First-principles data

compound & symmetry & system & functional & electron affinity (EA) [eV] & expt. \\
\hline
Si2N2O & Cmc21 & (010) surface, 8.2 Å film & HSE06@PBE & 2.94 & - \\
4H-SnS2 & P63mc & sheet, 1 layer & PBE+D3(BJ) & 5.17 & SnS2 (P-3m1): electron affinity = 4.16 eV (single crystal, 300 K, slight surface contamination, possible band bending, XPS and IPES) \\